With DFT-r2SCAN, we obtain for the (1 1 0) face of cubic TiRuRhIn in F$\bar{4}$3m (6.6 Å thick layer) a surface energy of 2.03 J/m^2. With DFT-PBEsol, we obtain for the Sn$_{\mathrm{As}}$ defect in orthorhombic ordered CoAs$_{0.25}$Sb$_{0.75}$ in Pmm2 (substituted fraction x = 1/4) a mean density of states in a window of roughly ±0.4 eV centred on E$_{F}$ of 0.713 states/eV per atom. Calculations on orthorhombic MnCo$_{4}$Ga$_{3}$ in Pmmm with PBEsol+DMFT yield a highest long-lived on-site d-electron moment in the paramagnetic (PM) phase of 3.446 Bohr magnetons and a highest instantaneous on-site magnetic moment of the d electrons of 3.625 Bohr magnetons. Calculations on the (1 1 0) face of tetragonal ordered TiIn$_{0.5}$Ga$_{0.5}$ in P4/mmm (6.1 Å thick layer) with DFT-r2SCAN yield an average nearest-neighbor distance ⟨d$_{NN}$⟩ of 2.803 Å, a geometric slab thickness excluding atomic radii of 4.443 Å and a smallest interatomic separation of 2.708 Å. Calculations on the Br$_{\mathrm{S}}$ defect in monoclinic ordered Cd$_{0.5}$Hg$_{0.5}$S$_{0.25}$Se$_{0.75}$ in Pm (substituted fraction x = 1/4) with DFT-PBEsol yield a calculated gap between the highest occupied and lowest unoccupied levels of 0.000 eV. With MACE-MPA-0 (machine-learned potential), we obtain for NiSbTe in P213 a bulk modulus K of 75 GPa. Calculations on the (0 1 0) face of orthorhombic Ag$_{5}$Cu$_{4}$ in Fmm2 (5.9 Å thick layer) with r2SCAN+SOC yield a vacuum work function of 4.32 eV. With PET-MAD-S 1.6 (machine-learned potential), we obtain for the (110) surface of RhCu8 in I4/mmm (5.4 Å film) a surface energy of 1.78 J/m^2. Calculations on a (11$\bar{2}$0)-oriented slab of BaRhCu$_{2}$ (about 8 Å thick, orientation given in the ordered crystal's axes, with nickel in place of the outermost copper) with DFT (LDA) yield a vacuum work function of 3.03 eV. With DFT (LDA), we obtain for the Cl$_{\mathrm{O}}$ defect (site 1 of 5) in monoclinic CoC$_{14}$N$_{2}$H$_{18}$O$_{5}$ in Pm (substituted fraction x = 1/5) (remark: doubtful: the moment doesn't fit the electron count, so bands are partly filled on this k-mesh) a net spin magnetic moment per cell of 2.297 Bohr magnetons and a largest atomic spin magnetic moment of 2.280 Bohr magnetons. Calculations on Nb2Rh2InSb in I-42d with DFT-PBEsol yield a V/N of 19.1 Å^3/atom. With vdW-DF2, we obtain for the Al$_{\mathrm{Ge}}$ defect (site 3 of 3) in monoclinic ordered Sn$_{0.25}$Ge$_{0.75}$Se$_{0.25}$Te$_{0.75}$ in Cm (substituted fraction x = 1/18) (remark: doubtful: it includes the strain energy of another functional's geometry) a substitution energy E$_{sub}$ of 0.14 eV. Calculations on orthorhombic Ti$_{3}$TaMo$_{8}$ in Immm with DFT-PBEsol yield an elastic Debye temperature θ$_{D}$ of 426.0 K. Calculations on trigonal TiSn$_{2}$S$_{6}$ in P$\bar{3}$1m with DFT (LDA) (remark: doubtful: the cell and its end members may not have kept one structure) yield a formation energy referenced to the P$\bar{3}$m1 phases of SnS$_{2}$ and TiS$_{2}$ of 98.44 meV per atom. With SevenNet-0 (machine-learned potential), we obtain for Pd substituting for Ir (site 1 of 3) in La2ScIr4Sb3 in C222 (1 in 12) a substitution energy E$_{sub}$ of -0.54 eV. With DFT-PBEsol, we obtain for a neutral Si-on-Ge antisite (site 14 of 15) in Ge15Si in Cm (64-atom cell, Ge-rich) (remark: doubtful: it relaxed to a cell whose proportions differ from the given one's by over 8%) a formation energy of -0.20 eV.